First-principles data

1. Li2CuPO4 (Cmcm): HSE06 total magnetic moment per atom 0.00 μB/atom
2. Mn3Al (I4/mmm): r2SCAN total magnetic moment per atom 0.51 μB/atom
3. Y2CoOs3Si4 (P-4m2): r2SCAN total magnetic moment per atom 0.00 μB/atom
4. Cs6Li5AlAs2Te2S2 (Pccm): r2SCAN+rVV10 total magnetic moment per atom 0.00 μB/atom